Simulation summary

At the r2SCAN+rVV10 level, a bilayer of WSSe (Se-W-S from the bottom) on WSSe (S-W-Se from the bottom) midway between AbA BcB and AbA CaC stacking (under a vertical pressure of 2 GPa, sites lettered from the bottom, anions in capitals) (remark: not checked against measurements) shows an enthalpy relative to AbA BcB stacking of 23.42 meV per unit cell and a d_int (distance between the layers' facing atomic planes) of 3.202 Å.